DFT results

## cubic BN, W atom occupying a B lattice site (W_{B})
r2SCAN meta-GGA results
remark: this charge state isn't settled
nearest-neighbour distance d_NN of W (neighbour: N), charge -1: 1.84 Å
off-center displacement of W (charge state -1): 0.24 Å